Q: What does PBE give for MnPt2Co (space group P3m1) (remark: not the ground state)?
A: The calculated band gap is 0.0 eV.

Task: estimate the GLLB-SC result for phenacite-type Ge3N4.
Answer: calculated band gap 3.7 eV

Task: estimate the PBEsol result for tetragonal TiV2N3 (space group No. 139) (fixed TiNb2N3 cell).
Answer: calculated band gap 0.0 eV

Q: What does HSE06 give for tetragonal ordered Mg0.75Cd0.125Zn0.125O (space group No. 123)?
A: The calculated band gap is 2.9 eV.